{"compound": "Li2O7Si3", "space_group": "Pbcm", "system": "-1.6% [100] uniaxial strain", "method": "GGA-PBEsol", "me* [m0]": 0.54}
{"compound": "FeIn", "space_group": "P6/mmm", "system": "parallel spins", "method": "GGA-PBEsol", "atomic volume [Å3/atom]": 17}
{"compound": "C2H3P5O2", "space_group": "P212121", "method": "HISS", "calculated Eg^dir [eV]": 2.298, "orientationally averaged effective hole mass (harmonic average) [m0]": 2.100}
{"compound": "Ir4SiGe", "space_group": "Pmn21", "method": "HSE06", "enthalpy of formation [eV atom⁻¹]": -0.4}